Within PBE+D3(BJ), V_{Ca}⁰ in CaHg (space group Cmmm, no. 65) ((110)-oriented, in-plane biaxial strain of +1%, supercell size 32 atoms) is found to have a D(E) averaged from about 0.4 eV below to about 0.4 eV above EF of 0.629 states/eV per atom.
Within HSE06@PBE, N substituting for O (site 1 of 2) in SiCO4 (space group C2221) (6.25% N) is found to have a calculated largest eigenvalue gap in the neighborhood of the Fermi level of 4.628 eV, a calculated occupied-unoccupied gap of 3.044 eV, a total magnetic moment per cell of 1 μ_B and a maximum spin magnetic moment on a single atom of 0.294 μ_B.